bare α-Al2O3(0001), reaction Al* + SnCl4(g) → [1 Sn in Al's place, with 1 Cl adsorbed]* + AlCl3(g) at a top Al atom (originally bonded to 3 O), 1.37 nm² cell; rev-vdW-DF2//r2SCAN+rVV10 (remark: not checked against measurements); calculated reaction energy of the conversion reaction 0.68 eV